DFT results

Within r²SCAN, VPd₃ on top of Si(111) is found to have an interface energy of -0.78 J/m².
Fd3̄m MgSc₂S₄(110)/Fm3̄m PbSe(110) was studied in r2SCAN+rVV10, where its work of separation equals 0.69 J/m², its shortest distance across equals 2.63 Å and its interface dipole equals 0.34 eV.
Within r2SCAN+rVV10 with dielectric-dependent hybrid r2SCAN band edges, F-43m ZnTe(110) on P-4m2 InGaSb2(100) [zincblende (110)], fit 2 (remark: not checked against measurements) is found to have a valence offset (film less substrate) of -0.97 eV and a conduction offset (film less substrate) of 1.27 eV.
P6₃/mmc Pt₂Si₃(0001)/I4̄2d ZnSnP₂(110) was studied in r2SCAN+rVV10, where its shortest distance across equals 2.35 Å and its interface dipole equals -0.36 eV.
Within r2SCAN+rVV10, Fd3̄m Bi₂Ir₂O₇(100)/P4/nmm CaHCl(001) (remark: this method failed a lab check: work of separation) is found to have a work of separation of 0.26 J/m².
Within r2SCAN+rVV10 with HSE06 band edges, PtSeTe on MoSeS (remark: this method failed a lab check: barrier for holes) is found to have a hole barrier from the lower sheet into the upper of -1.336 eV.
P-4m2 InGaAs2(100) [zincblende (110)] on F-43m GaAs(110) was studied in r2SCAN+rVV10 (remark: not checked against measurements), where its valence offset (film less substrate) equals 0.14 eV and its conduction offset (film less substrate) equals -0.55 eV.
Ima2 Sr2In2O5(100) on F-43m GaSb(100) was studied in r2SCAN+rVV10 with HSE06 band edges, where its valence offset (film less substrate) equals -1.30 eV and its conduction offset (film less substrate) equals 0.39 eV.
Within r²SCAN, VNi₃ on top of c-BN(110) is found to have an interface energy of 3.86 J/m².
Ag₃In on top of CdZnTe₂(001) was studied in r²SCAN, where its interface energy equals 0.46 J/m².
Within r2SCAN+rVV10 with HSE06 band edges, I4̄2d AgGaS₂(103) grown on I4̄2d AgInS₂(103) (remark: not checked against measurements) is found to have a valence offset (film less substrate) of -0.09 eV and a conduction offset (film less substrate) of 0.73 eV.
Within r2SCAN+rVV10, the Re(0001)–TiSi₂(001) (C49 structure) interface (remark: this method failed its lab check) is found to have a work of separation of 4.00 J/m², a work of adhesion (at most twice the metal's surface energy) of 4.00 J/m² and a contact angle of 76 degrees.